1. Zr3Ni2Cu4 (P-62m): r2SCAN resistivity times mean free path along worst axis 23.4 ×10⁻¹⁶ Ω m²
2. RhPdGa (I4mm): r2SCAN unscreened plasma energy of free electrons 5.90 eV, least unscreened plasma energy over polarisations 5.56 eV, lowest plasmon 17.87 eV, plasmonic quality −ε1/ε2 at 633 nm 0.51, sunlight absorbed by an opaque piece 36 %, daylight through a 10 nm film 31 %
3. PbLi$_2$GeSe$_4$ (I-42m): r²SCAN + SOC valence spin splitting 0.00 meV, valence spin splitting coefficient α 0.10 eV Å, conduction spin splitting 1100 meV
4. FeCuP$_2$O$_7$ (P1): r²SCAN+U mean electron effective mass 6.70 electron masses
5. C$_{18}$H$_{15}$BrNO$_3$P (P-1): r²SCAN+rVV10 shifted to the HSE06 gap refractive index at 589 nm (at 32° from a) 1.74, refractive index at 589 nm (at 41° from c) 1.76, refractive index at 589 nm (at 50° from b) 1.83
6. tetragonal ClCs₂I₅Ta (I4mm): r²SCAN+rVV10 distance to the next valence band of its spin 1.08 eV
7. Pt$_{14}$PdTi (P4/mmm): r2SCAN resistivity times mean free path along worst axis 7.64 ×10⁻¹⁶ Ω m²
8. C$_3$H$_{10}$N$_{10}$O$_2$ (P-1): r²SCAN+rVV10 electrons per atom (filled shells, C 2p) 2.3, band centre from the valence band top (filled shells, C 2p) -5.76 eV, electrons per atom (filled shells, H 1s) 0.5, band centre from the valence band top (filled shells, H 1s) -6.80 eV, electrons per atom (filled shells, O 2p) 4.5, band centre from the valence band top (filled shells, O 2p) -3.10 eV